DFT results

Bi$_{3}$SbAs$_{4}$ (Pm$\bar{3}$m)
functional: r²SCAN+rVV10
elastic constant (C11): 191 GPa
elastic constant (C12): 13.4 GPa
elastic constant (C44): 26.2 GPa

C14H16N4S2Si (P-1)
functional: HSE
calculated band gap: 3.38 eV

In$_{2}$PtPd$_{5}$ (Pbam)
functional: r²SCAN
electrons per atom (filled shells, Pd 4d): 9.3
band centre from the Fermi level (filled shells, Pd 4d): -2.54 eV
electrons per atom (filled shells, Pt 5d): 9.1
band centre from the Fermi level (filled shells, Pt 5d): -2.74 eV
electrons per atom (filled shells, In 5s): 1.1
band centre from the Fermi level (filled shells, In 5s): -6.04 eV

MgMn$_{2}$P$_{2}$O$_{8}$ (Amm2)
functional: r²SCAN+U
volume: 11.4 Å³ per atom

LaZrCu (Cmcm)
functional: r²SCAN
nearest neighbours (Zr–Cu): 2.68 Å
nearest neighbours (La–Cu): 3.11 Å

InPd$_{14}$Sc (P4/mmm)
functional: r²SCAN
interband ε2 (0.5 eV): 83
interband ε2 (0.75 eV): 67
interband ε2 (1 eV): 48
interband ε2 (1.25 eV): 34
interband ε2 (1.5 eV): 27
interband ε2 (2 eV): 18

BaSbSe$_{2}$F (P4/nmm)
functional: r²SCAN+rVV10
mean electron effective mass: 0.10 electron masses

K$_{3}$P$_{6}$N$_{11}$ (P4$_{1}$32)
functional: r²SCAN
nearest neighbours (P–N): 1.59 Å
nearest neighbours (K–N): 2.75 Å

Zr2Ni5Rh (Pbam)
functional: r²SCAN
states at the Fermi level per eV per atom of its element (Zr 4d): 0.13
states at the Fermi level per eV per atom of its element (Ni 3d): 0.57
states at the Fermi level per eV per atom of its element (Rh 4d): 0.54

In2GaF5 (I4mm)
functional: HSE
calculated band gap: 3.35 eV

Cr$_{3}$N$_{2}$ (R$\bar{3}$c)
functional: r²SCAN
field gradient Vzz (Cr): 2.20 ×10²¹ V/m²
field gradient's asymmetry (Cr): 0.84
quadrupole coupling size (Cr): 7.97 MHz
highest NQR line (Cr): 4.43 MHz
field gradient Vzz (N): -0.58 ×10²¹ V/m²
field gradient's asymmetry (N): 0.14

USc$_{3}$K$_{3}$Te$_{8}$ (R$\bar{3}$m)
functional: r²SCAN+rVV10
mean Bader basin volume (K): 22.5 Å³
mean Bader basin volume (Sc): 12.0 Å³
mean Bader basin volume (U): 22.7 Å³
mean Bader basin volume (Te): 47.9 Å³

BiLa$_{3}$O$_{3}$ (C2/m)
functional: r²SCAN
elastic constant (C46): 1.6 GPa

AlZr$_{4}$ (I4/m)
functional: r²SCAN
reflectance (450 nm): 58 %
reflectance (550 nm): 59 %
reflectance (633 nm): 60 %
reflectance (650 nm): 60 %

NaCl-type copper(I) bromide
functional: r²SCAN
mean electron effective mass: 0.34 electron masses
measured: CuBr (zinc blende, F-43m): electron mass = 0.21 m_e

Sn$_{2}$InBiTe$_{5}$ (Cmc2$_{1}$)
functional: r²SCAN+rVV10
mean Bader charge (Bi): 0.81 e
mean Bader charge (In): 0.77 e
mean Bader charge (Sn): 0.70 e
mean Bader charge (Te): -0.60 e

Cs2TlRhBr6 (Fm-3m)
functional: HSE
calculated least direct gap: 2.08 eV
calculated band gap with spin-orbit coupling: 1.87 eV
calculated least direct gap with spin-orbit coupling: 1.87 eV

antifluorite Mg2Sn (Fm-3m)
functional: r²SCAN
calculated least direct gap: 2.01 eV
calculated band gap with spin-orbit coupling: 0.00 eV
measured: smallest direct gap = 1.2 eV, band gap = 0.36 eV (antifluorite, 0 K)

Ir$_{9}$Ti$_{2}$Sc (P4/mmm)
functional: r²SCAN
resistivity times mean free path along worst axis: 10.4 ×10⁻¹⁶ Ω m²

Pt$_{2}$BiLiO$_{4}$ (P4/nmm)
functional: r²SCAN
mean Bader charge (Li): 0.89 e
mean Bader charge (Bi): 1.70 e
mean Bader charge (Pt): 0.82 e
mean Bader charge (O): -1.06 e

K2Y4Sn2S11 (P4/ncc)
functional: HSE
calculated band gap: 2.37 eV

BeCu$_{2}$SiTe$_{4}$ (I$\bar{4}$2m)
functional: r²SCAN+rVV10
band centre from the valence band top (filled shells, Te 5p): -3.74 eV

AlHgCl$_{4}$ (P$\bar{1}$)
functional: r²SCAN+rVV10 shifted to the HSE06 gap
refractive index at 589 nm (at 24° from b): 1.82
refractive index at 589 nm (at 33° from a): 1.85
refractive index at 589 nm (at 40° from c): 2.09

CoMg$_{2}$Sc$_{3}$ (Cmmm)
functional: r²SCAN
mean Bader charge (Sc): 1.20 e
mean Bader charge (Co): -2.85 e

V4CNS2 (P-3m1)
functional: r²SCAN
largest spin moment within a sphere: 1.39 μB

Ta2Ni9Zn (P4/mmm)
functional: r²SCAN
states at the Fermi level: 0.10 per eV per atom

Fe4Ga (I4/m)
functional: r²SCAN
log moment slope with log volume: 0.73
hydrostatic bulk modulus: 148 GPa

CdPuCl6 (C2/m)
functional: r²SCAN+rVV10
calculated band gap: 1.11 eV

La2AuGe (Fm-3m)
functional: r²SCAN
volume: 26.9 Å³ per atom

SnIn$_{2}$AuBa (I4mm)
functional: r²SCAN
reflectance (450 nm): 61 %
reflectance (550 nm): 56 %
reflectance (633 nm): 61 %
reflectance (650 nm): 61 %

Zn$_{6}$ZrY$_{2}$ (P6/mmm)
functional: r²SCAN
plasma frequency: 4.32 eV
rms Fermi velocity: 5.29 ×10⁵ m/s
resistivity times mean free path: 14.6 ×10⁻¹⁶ Ω m²
lowest plasma frequency: 3.48 eV
highest plasma frequency: 5.63 eV
resistivity times mean free path along best axis: 8.13 ×10⁻¹⁶ Ω m²

IrNiYLa (Amm2)
functional: r²SCAN
shear modulus: 26.8 GPa
Young's modulus: 72.7 GPa
Poisson ratio: 0.35
density: 9.01 g/cm³
hydrostatic bulk modulus: 82.2 GPa
universal anisotropy index: 0.68